DFT results

We ran r²SCAN on Ca₂OSe in No. 166 and found that its ρ is 3.76 g/cm3, its energy relative to the most stable decomposition products is 221 meV atom⁻¹ and its cohesive energy per atom is 4.93 eV/atom.
When Zn₃Al₂SiO₈ in No. 12 is calculated with r²SCAN, the ρ is 5.02 g/cm3, the energy relative to the most stable decomposition products is 74 meV atom⁻¹ and the cohesive energy per atom is 5.27 eV/atom.
We ran r²SCAN on the Zr-Fe-Au compound Zr₅FeAu₂ in No. 140 and found that its ρ is 9.42 g/cm3, its energy relative to the most stable decomposition products is 8 meV atom⁻¹, its cohesive energy per atom is 5.37 eV/atom and its DOS at E_F is 0.84 per eV per atom.
When Mn₂TaV₃Sb₂Te₄ in No. 164 is calculated with r2SCAN+rVV10, the ρ is 7.30 g/cm3, the energy relative to the most stable decomposition products is 79 meV atom⁻¹, the cohesive energy per atom is 4.19 eV/atom and the DOS at E_F is 0.16 per eV per atom.
We ran r²SCAN on BiO2 in C2/c and found that its ρ is 9.31 g/cm3, its energy relative to the most stable decomposition products is 1 meV atom⁻¹ and its cohesive energy per atom is 3.72 eV/atom.
We ran r²SCAN on titanium tin silicide (TiSnSi) in No. 2 and found that its ρ is 5.57 g/cm3, its energy relative to the most stable decomposition products is 92 meV atom⁻¹, its cohesive energy per atom is 4.64 eV/atom and its DOS at E_F is 0.42 per eV per atom.
When scandium chromium arsenide (ScCr₂As₂) in No. 164 is calculated with r2SCAN+rVV10, the ρ is 5.39 g/cm3, the energy relative to the most stable decomposition products is 135 meV atom⁻¹, the cohesive energy per atom is 4.24 eV/atom and the DOS at E_F is 0.55 per eV per atom.
When LaFe4Si2 in P63/mmc is calculated with r²SCAN, the ρ is 6.32 g/cm3, the energy relative to the most stable decomposition products is -27 meV atom⁻¹, the cohesive energy per atom is 4.98 eV/atom and the DOS at E_F is 0.38 per eV per atom.